Simulation summary

RPBE predicts that In diffusion along the coincidence interface of Rh(111) with O-terminated α-quartz SiO2(0001) (matched at 13:4 surface cells, rotated by 13.9°, SiO2 strained by -1.5% and -1.5%) (remark: the same calculation in r2SCAN missed its lab check; an idealized interface; metastable, as the host can rebuild around the defect) has a ΔE_int for In (interstitial or interstitialcy, relative to the most stable In state there) of 1.41 eV.